InGaZnO4 quenched into the amorphous state at 3 K ps⁻¹, Ga atom (bonded to 4 O; 3.80 Å from the defect) at interstitial H (charge +1; as a hydroxyl; nearest metals Ga at 2.3 Å, Ga at 2.6 Å, In at 2.8 Å, In at 3.1 Å and In at 3.1 Å) by r²SCAN (remark: not checked against measurements; a learned potential made the glass; without the cell's charged background, about 0.2 eV higher per unit of positive charge; with the core hole its sign may differ) → initial-state Ga 1s core-level shift (CLS) from the mean Ga binding energy in the defect-free film -0.17 eV, initial-state ΔBE(Ga 1s) vs. the same atom without the defect -0.01 eV